formula, case, functional, remark, result
the gas-phase ion-pair formation e⁻ + Ir(C5Me5)(CO) → Ir(C5Me5)⁻ + CO⁺ + e⁻, -, r²SCAN-D4//ωB97X-D3(BJ), not checked against measurements; a ground state's spin is unsure, 0 K thermochemical threshold energy 16.17 eV
amorphous In-Ga-Zn oxide (In:Ga:Zn = 10:1:1), "In atom (bonded to 6 O; 3.71 Å from the defect) at interstitial H (charge -1; as H on metal; nearest metals In at 1.8 Å, In at 2.0 Å, Ga at 3.2 Å, In at 3.3 Å and Zn at 3.5 Å)", LAK on r²SCAN geometries, "such values missed their lab check, which had only other elements; a learned potential made the glass; usually not the lowest form at this charge; the sign means little, as η is near 1", ¹¹⁵In nuclear quadrupole coupling constant (C_Q) 233 MHz
process SeHF(g) + e⁻ → SeH(g) + F⁺(g) + 2e⁻, -, ωB97M-V//ωB97X-D3(BJ), not checked against measurements, 0 K thermochemical threshold energy 20.69 eV
F on O's site in amorphous In-Ga-Zn oxide (In:Ga:Zn = 2:3:1), "charge -1, as a fluoride ion, with two electrons trapped near it, with F bonded to Ga at 1.99 Å, In at 2.21 Å, In at 2.44 Å", DFT (r2SCAN), a learned potential made the glass, "highest defect-mode frequency in the harmonic, fixed-host approximation 354 cm^-1; Bader charge of that F -0.81 e"